AlMe2(OiPr) adsorbed on bare AlN(10-10), coverage 0.59 per nm², reacted: split into AlC4H10O (on Al and N) and CH3 (on Al), 1 Al-C bond opened
functional: RPBE-D3//r2SCAN+rVV10
remark: not checked against measurements; counts from the monomer, though the vapour can be largely dimers; other products may be lower
energy change on reactive adsorption of the gas-phase molecule (negative if exothermic): -4.17 eV

Zr(NEtMe)4 adsorbed on α-cristobalite SiO2(101) with 4.9 single silanols per nm², coverage 0.61 per nm², reacted: ZrC12H34N4 (with H2 from the surface, on O)
functional: ωB97M-V//r2SCAN+rVV10
remark: the same calculation in r2SCAN+rVV10 missed its lab check; other products may be lower
energy change on reactive adsorption of the gas-phase molecule (negative if exothermic): -3.05 eV

reaction SiFClBr(g) + e⁻ → SiFBr(g) + Cl⁻(g)
functional: CCSD(T)//ωB97X-D3(BJ)
remark: not checked against measurements
thermochemical threshold E$_{th}$(0 K): -0.80 eV

wurtzite GaN (P6$_3$mc), nitrogen-on-gallium antisite defect (NGa), spin-polarized, total moment 1 μB at charge state -1 and 2 μB at charge state -2
functional: r²SCAN
remark: the spin is unsure; this method missed its lab check
double acceptor level (−1/−2) above E$_v$: 2.19 eV
double acceptor level (−1/−2) below E$_c$: 0.18 eV

Ru(0001) with 4.0 Cl per nm² on its terrace, etch step *RuO2 + *Cl → RuO2Cl(g) (the Ru is an adatom, and takes Cl from the terrace), 1.01 nm² cell
functional: rev-vdW-DF2//r2SCAN+rVV10
remark: not checked against measurements; the open-shell product is less sure
E$_{rxn}$ to the isolated products: 4.89 eV
product desorption energy: 4.32 eV
desorption energy of the gaseous product from its lowest adsorbed form found: 4.47 eV

amorphous-phase InGaZnO$_4$, O atom (bonded to 1 In, 1 Ga and 2 Zn; 3.47 Å from the defect) at interstitial H (charge +1; as a hydroxyl; nearest metals Zn at 2.3 Å, In at 2.5 Å, Zn at 2.6 Å, Ga at 2.6 Å and Zn at 2.8 Å)
functional: LAK on r2SCAN geometries
remark: such values missed their lab check; a learned potential made the glass
C_Q (e²qQ/h) of ¹⁷O: 3.50 MHz

adsorbed BF$_3$ on a hydroxylated rutile SnO$_2$(110) slab with 4.7 terminal OH and 4.7 bridging OH per square nanometre, undissociated, 0.78 molecules/nm²
functional: r2SCAN+rVV10
remark: not checked against measurements; depends on the slab's thickness; a bond of the surface opens
electronic adsorption energy ΔE$_{ads}$, exothermic negative: -1.33 eV

a-HfO$_2$ with a surface OH coverage of 6.7 per nm², reaction Hf(NEtMe)4 → HfC12H32N4(H)* (in which the surface's O-H bond parts, with what it took from the surface in brackets; Hf(NEtMe)4 = tetrakis(ethylmethylamido)hafnium) at a full inhibitor layer of acetic acid (bound by AcOH + OH* → C2H3O2* + H2O; 6.7 per nm²), less one molecule per cell,, slab cell with a surface area of 1.19 nm²
functional: HSE06-D3(BJ)//r2SCAN+rVV10
remark: not checked against measurements; one patch of a glass that a learned potential made
transition-state energy relative to the separated reactants: 0.10 eV
ΔE$_{TS}$ = E$_{TS}$(with inhibitor) − E$_{TS}$(without inhibitor), best site on each surface: 1.86 eV
final-state energy with products adsorbed, relative to reactants at infinite separation: -1.54 eV

pristine C54-TiSi$_2$(001), MoCl5 adsorbed on a full inhibitor layer of aniline (bound by aniline → C6H6N* + H*; 4.5 per nm²), less one molecule per cell,, slab cell with a surface area of 1.57 nm²
functional: transition-state theory on rev-vdW-DF2//r2SCAN+rVV10
remark: not checked against measurements; the slab has a lower form; with estimated vibrations
molecular desorption activation energy from the local Arrhenius slope at 400 °C: 1.80 eV
base-10 logarithm of the rate constant for desorption of the intact molecule in s⁻¹ at 250 °C: 2.0
base-10 logarithm of the rate constant for desorption of the intact molecule in s⁻¹ at 400 °C: 5.9
base-10 logarithm of the rate constant for desorption of the intact molecule in s⁻¹ at 550 °C: 8.3

free pair of neutral helium and niobium atoms, lowest state identified, spin-unrestricted SCF
functional: scalar-relativistic r2SCAN
expectation value of the total spin-squared operator S² at r = 0.7 Å: 8.75
expectation value of the total spin-squared operator S² at r = 0.8 Å: 8.75
expectation value of the total spin-squared operator S² at r = 0.9 Å: 8.75
expectation value of the total spin-squared operator S² at r = 1 Å: 8.75
expectation value of the total spin-squared operator S² at r = 1.1 Å: 8.75
expectation value of the total spin-squared operator S² at r = 1.2 Å: 8.75

fragmentation of surface-bound Rh(cyclo[C(CH$_2$)CHCHCHCH])(chd) into Rh(chd) and cyclo[C(CH$_2$)CHCHCHCH] adsorbates on rhodium (211), chd: 1,3-cyclohexadiene
functional: harmonic transition-state theory on r2SCAN+rVV10//rev-vdW-DF2
remark: the same calculation in rev-vdW-DF2 missed its lab check on barriers; no saddle, as the path falls straight to the products; the slab's lower magnetic state isn't used
log10 of the reverse rate constant in s⁻¹ at 300 °C, per site at unit coverages: 4.6

W at the Mo(110)/Si-terminated 3C-SiC(111) coincidence interface, one solute atom per 0.84 nm², with SiC strained 2.3% and 0.2% to fit a 6:5 surface-cell match at 19.5° rotation
functional: r²SCAN
remark: this method missed its lab check; an idealized interface, with no sites tried inside the SiC
change in ideal work of separation per segregant atom, Rice-Wang thermodynamic model, segregant on the Mo fracture surface (negative if embrittling): -0.01 eV
work of separation with solute minus that without, per area (solute on the Mo side of the fracture): 0.00 J/m^2

bare cubic TaN(100), distorted, bis(2,4-dimethylpentadienyl)ruthenium adsorbed, slab cell with a surface area of 1.54 nm²
functional: r2SCAN+rVV10
remark: not checked against measurements; includes a rearrangement of the surface; its electronic state is in doubt; the adsorbed molecule has a nearly broken bond; the ideal slab's distortion is peculiar to this cell
E$_{ads}$ of the molecule (negative = bound): -4.67 eV

a-Si$_3$N$_4$ slab terminated by NH$_2$ (4.3 nm⁻²) and NH (4.3 nm⁻²), MoCl5 adsorbed on a full inhibitor layer of benzotriazole (bound by benzotriazole + NH2* → C6H4N3* + NH3; 3.4 per nm²), slab cell with a surface area of 1.16 nm²
functional: r2SCAN+rVV10
remark: one patch of a glass that a learned potential made; the slab has a lower form
nearest-neighbour distance from the molecule's Cl to inhibitor H: 2.80 angstrom
height of the precursor Mo atom above the topmost heavy atom of the undisturbed layer: 0.8 angstrom
Bader net charge of the adsorbate: -0.18 e

AlEt3 adsorbed on bare Mo(110), undissociated, 0.89 molecules/nm²
functional: r2SCAN+rVV10
remark: at best metastable, as a reacted form is lower in r2SCAN+rVV10
shortest adsorbate–surface Al–Mo distance: 2.69 angstrom
shortest adsorbate–surface C–Mo distance: 2.57 angstrom
shortest adsorbate–surface H–Mo distance: 2.08 angstrom
largest adsorption-induced change in Al-C bond length: 0.062 angstrom
largest adsorption-induced change in C-H bond length: 0.044 angstrom

adlayer of MoCp on Si-terminated hexagonal MoSi2(10-11), lateral cell area: 1.78 nm²
functional: optB88-vdW//rev-vdW-DF2
remark: not checked against measurements
E$_{form}$ per adsorbate (mean, 0.6 nm⁻², reference states Mo(s), CH$_4$(g), H$_2$(g)): 4.26 eV
E$_{form}$ per adsorbate (mean, 1.1 nm⁻², reference states Mo(s), CH$_4$(g), H$_2$(g)): 4.31 eV
E$_{form}$ per adsorbate (mean, 1.7 nm⁻², reference states Mo(s), CH$_4$(g), H$_2$(g)): 4.33 eV

H atom transfer from adsorbed CH$_3$N(CH$_2$)CH$_3$ to the Al-terminated RuAl(100) surface, leaving CH$_3$N(CH$_2$)CH$_2$*
functional: harmonic transition-state theory on RPBE//rev-vdW-DF2
lg(k$_{fwd}$/s⁻¹) at 200 °C: -1.6
lg(k$_{fwd}$/s⁻¹) at 300 °C: 0.8
lg(k$_{fwd}$/s⁻¹) at 400 °C: 2.5
log10 of the reverse rate constant in s⁻¹ at 300 °C, per site at unit coverages: 1.3

gas-phase reaction GaCl2(hmds) → GaCl2 + hmds, hmds: bis(trimethylsilyl)amido
functional: a collision-limit estimate on ωB97M(2)//PBE0-D3(BJ)
remark: not checked against measurements
upper bound on log10(k∞/s⁻¹) at 200 °C: -22.8
upper bound on log10(k∞/s⁻¹) at 300 °C: -15.2
upper bound on log10(k∞/s⁻¹) at 400 °C: -9.9

gas-phase dissociative electron attachment e⁻ + Zn(OH)(dmap) → Zn(OH) + dmap⁻, dmap: 1-dimethylamino-2-propoxo
functional: B2GP-PLYP-D3(BJ)//ωB97X-D3(BJ)
remark: not checked against measurements
thermochemical threshold E$_{th}$(0 K): 2.50 eV

alpha-Al2O3 (R-3c), interstitial O next to interstitial O, charge +2, spin 1, about C1 symmetry, nucleus: O with 4 Al at 1.84 to 2.03 Å, 5.64 Å from the atom with the most spin
functional: r2SCAN on HSE06 geometries
remark: in a test radical the isotropic part was over 25% off the all-electron value
isotropic ¹⁷O hyperfine constant A$_{iso}$: -11.6 MHz
¹⁷O dipolar hyperfine coupling T (A∥ = a$_{iso}$ + 2T): -7.39 MHz

gaseous BMe2I⁻, doublet, anion of: iododimethylborane
functional: ωB97X-D3(BJ)
remark: the ion is at best metastable
Hirshfeld charge of the boron atom: -0.13 e
charge per CH3 ligand (Hirshfeld): -0.24 e
Hirshfeld charge of the iodine atom: -0.38 e
Hirshfeld N$_α$ − N$_β$ for the B atom: 0.65
Hirshfeld spin population on each methyl ligand: 0.12
Hirshfeld N$_α$ − N$_β$ for the I atom: 0.10

bare Si(100), with buckled dimers (p(2×2)), surface Si atom (bonded to 3 Si, and to Ga of the adsorbate; 0.2 Å below the adsorbate-free surface's top heavy atom) beside intact adsorbed GaEt3, coverage 0.85 per nm²
functional: r2SCAN ΔSCF on r2SCAN+rVV10 geometries
remark: its lab check passed, but had no case like this; at best metastable, as a reacted form is lower
Si 2p3/2 XPS peak position on a binding-energy scale zeroed at the adsorbate-free surface's vacuum level and calibrated with one measured line: 103.87 eV
Si 2p3/2 chemical shift referenced to the substrate's own Si 2p3/2 line: -0.37 eV
initial-state Si 2p3/2 chemical shift referenced to the substrate signal: -0.39 eV
core-hole screening contribution to the Si 2p3/2 BE shift relative to the substrate signal: 0.02 eV

Ni$_2$B (I4/mcm), crystal structure from r2SCAN
functional: PBEsol + Boltzmann transport with a constant mean free path
remark: the same calculation in r2SCAN missed its lab check
ordinary Hall coefficient for B ∥ a and ω$_{cτ}$ ≪ 1 at 295 K (R$_H$ < 0 for electrons): 1.18 ×10⁻¹⁰ m³/C
initial slope dρ_H/dB of the ordinary Hall resistivity at 295 K for B ∥ c (negative if electron-like): -1.11 ×10⁻¹⁰ m³/C
orientationally averaged weak-field ordinary Hall coefficient at 295 K: 0.419 ×10⁻¹⁰ m³/C

an isolated pair of neutral As and Hg atoms, lowest electronic state found, relative to the separate atoms
functional: scalar-relativistic Hartree-Fock
remark: not checked against measurements
pair potential V(r) at r = 0.8 Å: 575.6 eV
pair potential V(r) at r = 0.9 Å: 357.8 eV
pair potential V(r) at r = 1 Å: 224.7 eV
pair potential V(r) at r = 1.1 Å: 141.7 eV
pair potential V(r) at r = 1.2 Å: 90.41 eV
pair potential V(r) at r = 1.3 Å: 58.59 eV

elementary step C$_2$H$_6$_ad → 2 CH$_3$_ad on Si-terminated CoSi$_2$(111)
functional: optB88-vdW//rev-vdW-DF2
remark: not checked against measurements
ΔE$_{rxn}$ (species adsorbed separately): -0.27 eV

RuSi (Pm$\bar{3}$m), missing ruthenium atom (VRu)
functional: PBEsol
remark: the same calculation in r2SCAN missed its lab check on diffusion in compounds
effective formation energy at 300 °C and exact stoichiometry: 0.84 eV

amorphous In-Zn-O with In:Zn = 1:2, O atom (bonded to 3 In and 1 Zn; 3.45 Å from the defect) at interstitial H (charge -1; as a hydroxyl; nearest metals Zn at 2.3 Å, Zn at 2.6 Å, Zn at 2.6 Å, Zn at 2.6 Å and Zn at 2.7 Å)
functional: r²SCAN
remark: such values missed their lab check; a learned potential made the glass; it may ionize in a larger cell; metals trap two of the electrons, and in HSE06 such forms are almost never as stable as charge +1
C_Q (e²qQ/h) of ¹⁷O: 2.37 MHz
EFG tensor asymmetry: 0.69

Si0.5Ge0.5(100)-(2×1), with one Cl on each dimer atom, etch step (*Si)2GeCl2 + Cl(g) → (*Si)GeCl3 + *Si• (Cl• breaking the Ge-Si back bond, from the Ge side; once the site has reacted with 1 Cl2), at a site where one Ge atom starts bonded to Cl at 2.14, Cl at 2.24, Si at 2.37, Si at 2.46 Å, 1.22 nm² cell
functional: r2SCAN+rVV10
remark: not checked against measurements; includes the strain of a crowded layer; one random arrangement of the alloy; the path was followed in a higher electronic state; without the halogen atom's spin-orbit coupling
reaction energy with the separated reactants as the zero of energy: -2.05 eV

gas-phase dissociation BBr3(PMe3)⁻ (in loosely held pieces) → BBr2(PMe3) + Br⁻
functional: ωB97M-V//ωB97X-D3(BJ)
remark: not checked against measurements
energy of dissociation at 0 K: 1.06 eV

Ni adatom on free-standing graphene with a divacancy
functional: r2SCAN+rVV10
remark: not checked against measurements; the atom falls into the opening, which then holds it; leaving the opening costs more
permeation barrier across the sheet, referenced to the landing site: 0.00 eV

Hf$_{0.5}$Zr$_{0.5}$O$_2$ with the monoclinic P21/c structure, Nd acceptors on 12.5% of the cation sublattice, O-site vacancies (3.12%) providing charge compensation, zero pressure, one Hf$_{14}$Zr$_{14}$Nd$_4$O$_{62}$ SQS
functional: r2SCAN+rVV10
unit-cell angle β: 98.5 °
V/N$_{cation}$: 35.75 Å3

SiC (F-43m), slip by 1/2[1-10] on (111), in the shuffle set, with 10×10²⁰ free holes per cm³
functional: LDA on r2SCAN geometries
remark: not checked against measurements
γ$_{us}$ (normal relaxation only): 3755 mJ/m²